Simulation summary

Q: What does transition-state theory on HSE06-D3(BJ)//r²SCAN+rVV10 give for the etch step (*Ge)3GeBr + HF(g) → (*Ge)2GeBrF + *GeH (HF breaking the Ge-Ge back bond) on Ge(111) capped by a monolayer of H, one on each topmost Ge (1.25 nm^2 surface supercell) (remark: r2SCAN+rVV10 missed its lab check on barriers)?
A: The log10 of the rate of crossing the barrier in s⁻¹ (from the gas at 1 Torr, per free site, 25 °C) is -32.6, the log10 of the rate of crossing the barrier in s⁻¹ (from the gas at 1 Torr, per free site, 250 °C) is -17.3, the log10 of the rate of crossing the barrier in s⁻¹ (from the gas at 1 Torr, per free site, 600 °C) is -9.1, the log10 of the rate constant of crossing the barrier in s⁻¹ (from the adsorbed state, 25 °C) is -27.4 and the log10 of the rate constant of crossing the barrier in s⁻¹ (from the adsorbed state, 250 °C) is -10.5.